Simulation summary

DFT-PBEsol run on GaAlAsBi in Pmc21 finished: bulk modulus K = 53 GPa
DFT-r2SCAN run on PtCoO₂ in R-3m, +1.5% biaxial strain in the (10-10) plane (remark: doubtful: the average over energy may be far from the value at the Fermi level itself, and can even change the other way) finished: electronic density of states near the Fermi level (within about 0.2 eV) = 0.134 states/eV per atom
DFT-r2SCAN run on niobium mononitride in Pm-3m finished: a = 4.243 Å, density ρ = 6.972 g/cm³, mean distance to the closest neighbouring atom = 2.122 Å, mean Nb–neighbor distance (4 nearest neighbors) = 2.122 Å; vs measured: NbN (fcc, Fm-3m): density 8.47 g/cm³
DFT-r2SCAN run on MnRu₂Bi in Fm-3m finished: theoretical Eg = 0.0 eV
DFT-PBEsol run on RhPdCu6 in P4/mmm, on the lattice of RhNiCu6 finished: bulk resistivity at room temperature = 6 uOhm cm
DFT-r2SCAN run on CuCdGaS₃ in Cm, +3% biaxial strain in the (001) plane, other dimensions held finished: mean distance to the closest neighbouring atom = 2.358 Å, shortest Ga nearest-neighbour distance = 2.270 Å, distance from Ga to its farthest first-shell neighbor = 2.413 Å
DFT-r2SCAN run on MgSnP₂ in I-42d finished: isotropic shear modulus μ (Hill approximation) = 29.84 GPa, isotropic Young's modulus in the Voigt–Reuss–Hill (VRH) scheme = 77.39 GPa, C11 = 89.58 GPa, C12 = 49.18 GPa, C13 = 51.69 GPa
GW (G0W0 from r2SCAN) run on SnCd₂Zn₂Te₅ in R3m finished: theoretical minimum direct band gap = 1.624 eV
PBEsol+DMFT run on Al₂Ni₃As in R-3m finished: highest long-lived on-site d-electron moment in the paramagnetic (PM) phase = 0.020 Bohr magnetons, largest instantaneous d-shell magnetic moment = 0.965 Bohr magnetons, ratio of the quasiparticle effective mass to the band mass = 1.190
DFT-HSE06 run on Li2ZnBr4 in P-42m finished: theoretical Eg = 5.0 eV
PET-OMAD-S (machine-learned potential) run on W₄Rh in I4/m finished: lowest zone-center optical phonon frequency (negative if imaginary) = 118.7 cm⁻¹
DFT-r2SCAN run on rock-salt indium(III) arsenide, -4.5% uniaxial strain along [110], other dimensions held finished: electronic density of states near the Fermi level (within about 0.2 eV) = 0.501 states/eV per atom, Fermi-surface average of vF = 8.020 10⁵ m/s, uniaxial stress (+ tensile, − compressive) = -6.571 GPa
DFT-PBEsol run on Zr₃Pd₅AuAl₃ in Imm2 finished: mean atomic volume = 17 Å³/atom
DFT-r2SCAN run on CuAu-I-type IrMn finished: electronic density of states near the Fermi level (within about 0.4 eV) = 1.111 states/eV per atom, largest atomic spin magnetic moment = 3.436 Bohr magnetons
DFT-PBEsol run on Ti2CN in Pnnm finished: electronic density of states near the Fermi level (within about 0.2 eV) = 0.449 states/eV per atom
OFR2 run on CuGa₃As₂Se₂ in P-4m2, at 3 GPa finished: theoretical Eg = 0.3 eV